DFT results

| formula | case | theory | remark | integrated IR absorption intensity per cell, summed over both in-plane polarisations [km/mol] |
|---|---|---|---|---|
| α-cristobalite SiO2(101) with 4.9 single silanols per nm² | band of the O-H stretch of weakly hydrogen-bonded OH bonded to Si (the lower in wavenumber of 2 such; 2 modes per cell) at the reacting site before the step O-H* + SiMe3(OEt) → O-SiMe2(OEt)* + CH4, 1.6 nm² cell | PBEsol | not checked against measurements; rough, from few k-points | 1100 |